Calculated properties

lanthanum pentanickel (11-20) in P6/mmm by DFT-LDA → work function 4.12 eV [expt.: LaNi5 (phase not stated): work function 3.47 eV (1200 to 1450 K, thermionic, at maximum emission current, thermionic emission)]
Er3CoI3 in P21/m, (20-1) surface, no spin by r²SCAN+rVV10 → work function 3.69 eV
CsPd2As2 in Pnma, (100) surface by DFT (r2SCAN) → work function 1.40 eV
Cr5B6 (131) in Cmmm by DFT (r2SCAN) → work function 4.99 eV